With MACE-MPA-0+D3(BJ) (machine-learned potential), we obtain for hexagonal MoWS2Te2 (space group P-6m2) (-0.75% (0001) biaxial strain) an energy relative to the unstrained cell of 1.243 meV/atom and a mean in-plane stress, positive in tension of -1.303 GPa.

Calculations on rhombohedral Au3AsSe3 (space group R3c) with r2SCAN yield an electron effective mass of 0.28 electron masses.